Calculated properties

Formula  System  Functional  Integrated spin magnetization in the atom's Voronoi volume [electrons]
Si (elemental silicon)  point defect Fe_i, charge 0, spin 1, about Td symmetry, nucleus: Si with 4 Si at 2.34 to 2.38 Å and 1 Fe at 2.40 Å, 2.4 Å from the atom with the most spin, mean of 4 alike  r2SCAN on HSE06 geometries  0.038